* Nb2AgSe4 [P3m1, #156]: r2SCAN+rVV10 shear modulus 26.0 GPa, Young's modulus 67.6 GPa, Poisson ratio 0.30, density 6.79 g/cm³, hydrostatic bulk modulus 56.0 GPa, universal anisotropy index 3.2
* InCo2Ta2Sb [I-42d, #122]: r2SCAN shifted to the HSE06 gap refractive index at 589 nm (across c) 6.02, refractive index at 589 nm (along c) 6.07